First-principles data

Within PET-OMat-S (machine-learned potential), Zr₂VRu₃Si₃ in Amm2, no. 38 is found to have an average volume per atom of 15.3 Å^3/atom.
CaCd₂ in P6/mmm, no. 191 was studied in GGA-PBEsol, where its calculated energy gap equals 0.00 eV.
NbMo₂ReS₈ in Imm2, no. 44 (-0.75% biaxial strain in the (010) plane) was studied in PBE+D3(BJ), where its strain energy equals 1.913 meV per atom and its average in-plane stress (σxx + σyy)/2 (tensile > 0) equals -2.148 GPa.
La₂TiFeS₆ in Fm-3m, no. 225 was studied in SevenNet-l3i5 (machine-learned potential), where its lowest optical-branch frequency at the BZ center (negative for an imaginary mode) equals -151.8 cm⁻¹.
Within GGA-PBE, Ta2TiCN2 in Pm is found to have a mean Ti-site bond distance (CN = 6) of 2.161 Å.
Within r2SCAN+rVV10, hexagonal GeSb₄Te₇ in P-3m1, no. 164 (+1.2% biaxial strain in the (0001) plane) is found to have an a of 4.326 Å, a length of lattice vector c of 23.78 Å, a density ρ of 6.260 g/cm3, an average nearest-neighbor distance of 3.023 Å, a shortest bond length from Sb to its first coordination sphere of 3.011 Å and a maximum distance from Sb to its first-shell neighbors of 3.188 Å. In the lab, unstrained GeSb4Te7 (hexagonal, P-3m1) shows a = 4.21, c = 23.65 Å. In the lab, unstrained GeSb4Te7 (trigonal, P-3m1) shows a density of 6.503 g/cm³ (calculated from lattice parameters).
Ba2ZrVS6 in P-3m1 was studied in GGA-PBE, where its net magnetic moment μ equals 0.05 μB/atom.
Within PET-MAD-S 1.6 (machine-learned potential), TiMoCN in R3m, no. 160 (remark: without LO-TO splitting) is found to have an ω_max(Γ) of 658 cm⁻¹.